Calculated properties

- 5-layer stack of BN in Ab Ca Bc Ca Ab stacking, atomic planes listed from the bottom, A/B/C for anions and a/b/c for cations: rev-vdW-DF2 with spin-orbit coupling (remark: not checked against measurements) M-point conduction-band minimum (CBM) measured from the upper-surface vacuum level -1.622 eV, layer-projected weight of the conduction band minimum (CBM) on layer 1 from the bottom 18 %, layer-projected weight of the conduction band minimum (CBM) on layer 2 from the bottom 21 %, layer-projected weight of the conduction band minimum (CBM) on layer 3 from the bottom 22 %, layer-projected weight of the conduction band minimum (CBM) on layer 4 from the bottom 21 %, layer-projected weight of the conduction band minimum (CBM) on layer 5 from the bottom 18 %
- 5L-WSe2 in the AbA BcB AbA CaC AcA configuration, atomic planes listed from the bottom, A/B/C for anions and a/b/c for cations: r2SCAN+rVV10 (remark: not checked against measurements) E_CBM(0.53 Γ→K) − E_vac (top side) -3.789 eV, layer-projected weight of the conduction band minimum (CBM) on layer 1 from the bottom 3 %, layer-projected weight of the conduction band minimum (CBM) on layer 2 from the bottom 8 %, layer-projected weight of the conduction band minimum (CBM) on layer 3 from the bottom 24 %, layer-projected weight of the conduction band minimum (CBM) on layer 4 from the bottom 42 %, layer-projected weight of the conduction band minimum (CBM) on layer 5 from the bottom 23 %
- 5-layer stack of WS2 in AbA BaB CbC BaB AbA stacking, atomic planes listed from the bottom, A/B/C for anions and a/b/c for cations: r2SCAN+rVV10 (remark: not checked against measurements) E_CBM(0.53 Γ→K) − E_vac (top side) -4.093 eV, layer-projected weight of the conduction band minimum (CBM) on layer 1 from the bottom 9 %, layer-projected weight of the conduction band minimum (CBM) on layer 2 from the bottom 23 %, layer-projected weight of the conduction band minimum (CBM) on layer 3 from the bottom 37 %, layer-projected weight of the conduction band minimum (CBM) on layer 4 from the bottom 23 %, layer-projected weight of the conduction band minimum (CBM) on layer 5 from the bottom 9 %
- 5-layer stack of GaS in AbbA BccB AbbA BccB AbbA stacking, atomic planes listed from the bottom, A/B/C for anions and a/b/c for cations: r2SCAN+rVV10 (remark: not checked against measurements) M-point conduction-band minimum (CBM) measured from the upper-surface vacuum level -3.873 eV, layer-projected weight of the conduction band minimum (CBM) on layer 1 from the bottom 2 %, layer-projected weight of the conduction band minimum (CBM) on layer 2 from the bottom 26 %, layer-projected weight of the conduction band minimum (CBM) on layer 3 from the bottom 45 %, layer-projected weight of the conduction band minimum (CBM) on layer 4 from the bottom 26 %, layer-projected weight of the conduction band minimum (CBM) on layer 5 from the bottom 2 %
- a 5-layer stack of MoS2 in AbA CaC BcB CbC BcB stacking, sites lettered from the bottom, anions in capitals: HSE06 on r2SCAN+rVV10 geometries (remark: not checked against measurements) conduction band minimum at K relative to the top vacuum level -4.219 eV, layer-projected weight of the conduction band minimum (CBM) on layer 1 from the bottom 0.00 %, layer-projected weight of the conduction band minimum (CBM) on layer 2 from the bottom 0.00 %, layer-projected weight of the conduction band minimum (CBM) on layer 3 from the bottom 50 %, layer-projected weight of the conduction band minimum (CBM) on layer 4 from the bottom 50 %, layer-projected weight of the conduction band minimum (CBM) on layer 5 from the bottom 0.00 %
- 5-layer stack of GaSe in AbbA BccB CaaC AbbA BccB stacking, atomic planes listed from the bottom, A/B/C for anions and a/b/c for cations: r2SCAN+rVV10 (remark: not checked against measurements) E_CBM(Γ) − E_vac (top side) -3.839 eV, layer-projected weight of the conduction band minimum (CBM) on layer 1 from the bottom 17 %, layer-projected weight of the conduction band minimum (CBM) on layer 2 from the bottom 27 %, layer-projected weight of the conduction band minimum (CBM) on layer 3 from the bottom 27 %, layer-projected weight of the conduction band minimum (CBM) on layer 4 from the bottom 19 %, layer-projected weight of the conduction band minimum (CBM) on layer 5 from the bottom 9 %